Formula  Symmetry  System  Functional  Remark  Result
bare (100) facet of MgO  -  band of the antisymmetric C-H stretch of CH3 bonded to Si (4 modes per cell) at the reacting site after the step SiMe3(NMe2) → SiMe3* + NMe2*, cell area 1.4 nm²  rev-vdW-DF2  the product may have lower forms  mean internuclear distance r of the bonds taking part in the stretch 1.103 Å
subsurface F_i beneath Al/Rh-terminated RhAl(110)  -  F coverage 10.6 atoms/nm² (8 per cell), most weakly bound atom at its most stable site 2.15–4.3 Å below the surface, the rest staying adsorbed  RPBE on rescaled rev-vdW-DF2 geometries  the same calculation in rev-vdW-DF2 missed its lab check on pure metals; the layer reconstructs the surface, and other reconstructions may be lower; metastable, as a structure with a displaced host atom lies over 1 eV lower; reference state: metastable, as a structure with another adatom moved lies lower  E<sub>rel</sub> with respect to F_ads 4.07 eV
amorphous InZnO_x (In/Zn = 1/5)  -  Zn atom (bonded to 5 O; 3.80 Å from the defect) at an O vacancy holding one H (charge -1; as H on metal; the missing O was bonded to 4 Zn; nearest metals Zn at 1.7 Å, Zn at 1.8 Å, Zn at 1.9 Å, Zn at 2.1 Å and Zn at 3.2 Å)  DFT (r2SCAN)  not checked against measurements; a learned potential made the glass; it may ionize in a larger cell; metals trap two of the electrons, and in HSE06 such forms are almost never as stable as charge +1; without the cell's charged background, about 0.2 eV higher per unit of positive charge; with the core hole its sign may differ  initial-state zinc 1s core-electron binding energy minus its mean value in the film without defects -0.43 eV; Zn 1s BE shift (initial state only, same atom, defective minus pristine) 0.07 eV
cubic Sc<sub>2</sub>O<sub>3</sub>  -  point defect H<sub>i</sub>, spin magnetic moments of 1 and 0 μB in charge states 0 and -1, respectively  hybrid DFT (HSE06)  one charge is never the lowest (negative U)  ε(0/−1) − E<sub>v</sub> 2.19 eV; E<sub>c</sub> − ε(0/−1) 3.52 eV
HfZrO<sub>4</sub>  Pc  Sc<sub>Hf</sub>–Y<sub>Zr</sub>, polar orthorhombic phase, Hf and Zr in alternate (001) planes, charge -1, spin 1/2, about C1 symmetry, nucleus: Hf with 7 O at 2.03 to 2.26 Å, 4.55 Å from the atom with the most spin  hybrid DFT (HSE06)  this charge is never the stable one; the isotropic part lacks core polarization  isotropic hyperfine coupling constant of ¹⁷⁷Hf 4.32 MHz; axial part (A∥ − A<sub>iso</sub>)/2 of the ¹⁷⁷Hf hyperfine tensor 1.61 MHz
amorphous In-Ga-Zn-O (In:Ga:Zn = 1:3:6)  -  In atom (neighbours O at 2.05, 2.09, 2.10, 2.18 and 2.24 Å; nearest metal Zn at 2.98 Å; 3.6 Å from the defect) at an O vacancy holding one H (charge 0; as H on metal; the missing O was bonded to 3 In and 1 Zn; nearest metals Zn at 2.3 Å, In at 2.3 Å, In at 2.3 Å, In at 2.6 Å and In at 3.0 Å)  LAK on r2SCAN geometries  not checked against measurements; a learned potential made the glass; it may ionize in a larger cell; the isotropic part lacks core polarization; this form is never the stable one in HSE06  ¹¹⁵In Fermi contact hyperfine coupling 87.0 MHz; principal hyperfine parameter A<sub>ii</sub> of ¹¹⁵In (smallest in magnitude) 85.0 MHz; ¹¹⁵In A-tensor principal value (middle by absolute value) 86.0 MHz; principal ¹¹⁵In hyperfine coupling constant of greatest magnitude 89.0 MHz
2H-MoS2  P63/mmc  Se on S's site next to interstitial H, 2H polytype, at the measured lattice, charge +1  DFT (r2SCAN)  such values missed their lab check, which had only other elements  initial-state Mo 3d core-level shift ΔE<sub>B</sub> with respect to the perfect crystal for the atom at 5.6 Å from the defect centre 0.21 eV
dissociation of adsorbed SiH<sub>3</sub>CH<sub>3</sub> into adsorbed CH<sub>3</sub> and SiH<sub>3</sub> on the Si-terminated NbSi<sub>2</sub>(10-12) surface precovered with 13.7 silicon atoms per nm²  -  surface cell area 1.53 nm²  r2SCAN+rVV10//rev-vdW-DF2  the same calculation in rev-vdW-DF2 missed its lab check on clean surfaces' barriers; the layer has a lower arrangement that the search missed; the clean surface was searched harder than the layer; it binds differently on the clean surface  transition-state energy relative to that on the clean surface, both referenced to the gas phase 0.82 eV
Ni(CH<sub>2</sub>CHCH<sub>2</sub>)<sub>2</sub> on Al-terminated Ni<sub>2</sub>Al<sub>3</sub>(10-11)  -  -  detailed balance with unit sticking on RPBE//rev-vdW-DF2  the same calculation in rev-vdW-DF2 missed its lab check on binding energies; some starts fell apart, so it may be short-lived  log10 of the rate constant for desorption in s⁻¹ at 200 °C -5.4; log10 of the rate constant for desorption in s⁻¹ at 300 °C -1.6; log10 of the rate constant for desorption in s⁻¹ at 400 °C 1.1
post-reaction complex of the silylation MoOF<sub>4</sub> + SiHCl<sub>3</sub> → MoO(SiCl<sub>3</sub>)F<sub>3</sub> + HF in the gas phase  -  in the singlet electronic state  ωB97X-D3(BJ)  -  Mo–F distance (bond broken in the reaction) 2.49 Å; MBO(Mo–F) for the bond broken during the reaction 0.22; H–Si distance (bond broken in the reaction) 2.87 Å; MBO(H–Si) for the bond broken during the reaction 0.00; Mo-Si internuclear distance for the bond formed in going from reactants to products 2.58 Å; Mayer bond order for the molybdenum–silicon bond established in the course of the reaction 0.87
MoF<sub>6</sub> on fluorinated bixbyite In<sub>2</sub>O<sub>3</sub>(111) (3.4 bridging F/nm²)  -  molecular adsorbate, areal density 0.56 nm⁻²  rev-vdW-DF2//r2SCAN+rVV10  not checked against measurements; at best metastable, as a reacted form is lower in r2SCAN+rVV10; a bond of the surface opens  ΔE<sub>ads</sub> (negative means binding) -0.96 eV
tetragonal (P42/nmc) HfO<sub>2</sub> co-doped with 6.25 at.% Mg and 12.5 at.% Nb (cation basis)  -  fully relaxed Hf<sub>26</sub>Nb<sub>4</sub>Mg<sub>2</sub>O<sub>64</sub> supercell, one special quasi-random structure  r2SCAN+rVV10  the tetragonal cell is distorted, and is tetragonal only on average; the cell is held, and may deform if free  effective polar phonon frequency ω<sub>eff</sub> 204 1/cm
rhombohedral BaTiO<sub>3</sub>  -  point defect Ni<sub>Ba</sub>  r2SCAN with HSE06 band edges  less sure for a partly filled d or f shell; the host's gap is unsure; this method missed its lab check  ε(+2/+1) − E<sub>v</sub> 0.90 eV; E<sub>c</sub> − ε(+2/+1) 3.06 eV; ε(+1/0) − E<sub>v</sub> 1.75 eV; E<sub>c</sub> − ε(+1/0) 2.21 eV; ε(0/−1) − E<sub>v</sub> 3.06 eV; E<sub>c</sub> − ε(0/−1) 0.90 eV
Cr-doped layered hexagonal GaN (8.33% of cation sites, layers held flat)  -  fully relaxed Ga<sub>44</sub>Cr<sub>4</sub>N<sub>48</sub> supercell, one special quasi-random structure  HSE06 on r2SCAN+rVV10 geometries  not checked against measurements  ΔE<sub>v</sub> relative to wurtzite (anion alignment) -0.53 eV; ΔCBM vs. wurtzite, anion alignment 0.00 eV
ZrSiO4  I41/amd  Pd migration by the interstitial mechanism, path: the lowest for long-range travel along one line, charge 0  hybrid DFT (HSE06)  not checked against measurements  barrier height for migration 0.03 eV
beta-Ga<sub>2</sub>O<sub>3</sub>  C2/m  point defect O<sub>i</sub>, total magnetic moment 0 μB for q = 0 and 1 μB for q = -1, metastable configuration at q = 0  DD-r2SCAN  a lower electronic state was found; one charge is never the lowest (negative U); one vibration describes it poorly; such barriers missed their lab check, and real ones can be far lower  classical activation energy for electron capture at charge 0, from the CC diagram 0.68 eV